Within r2SCAN, an O atom (neighbours Ga at 1.82 Å (which has 3 O), In at 2.11 Å (5 O), Ga at 2.21 Å (5 O); 2.68 Å from the defect) at an O vacancy (charge +1; the missing O was bonded to 4 Ga; nearest metals Ga at 1.9 Å, Ga at 2.1 Å, Ga at 2.4 Å, Ga at 2.4 Å and Ga at 3.2 Å) in In-Ga-O in the amorphous phase (In:Ga at. ratio 1:5) (remark: a learned potential made the glass; this form is never the stable one in HSE06) is found to have a net s spin on the atom (in its PAW sphere) of 0.007 electrons and a net p spin on the atom (in its PAW sphere) of 0.069 electrons.
gaseous ZnBr⁻ (singlet, anion of: zinc monobromide) was studied in ωB97X-D3(BJ), where its Hirshfeld charge on the Zn atom equals -0.33 e and its Hirshfeld charge on the Br atom equals -0.67 e.
A nearest-neighbor O_{i}–O_{i} pair in alpha-alumina (charge 0, C2 symmetry, local vibrational mode: the highest of 4 found about its light atoms) was studied in PBEsol at r2SCAN's lattice (remark: its lab check passed, but had no case like this; the structure may be metastable in r2SCAN), where its harmonic wavenumber equals 1223 cm-1.
a 4-layer stack of MoS2 in AbA BaB AcA CaC stacking (sites lettered from the bottom, anions in capitals) was studied in rev-vdW-DF2 (remark: not checked against measurements), where its valence band maximum relative to the vacuum above equals -5.586 eV and its conduction band minimum relative to the vacuum above equals -4.612 eV.